1. CdTe, F substitutional on Te, charge +1, atom: Cd with 1 F at 2.22 Å and 3 Te at 2.82 to 2.89 Å, 2.2 Å from the defect: r2SCAN ΔSCF (remark: such values missed their lab check, which had only other elements) core-level Cd 3d binding-energy shift (relative to the perfect crystal) 0.29 eV, initial-state part of the Cd 3d shift (relative to the perfect crystal) 0.06 eV, final-state (screening) part of the Cd 3d shift (relative to the perfect crystal) 0.23 eV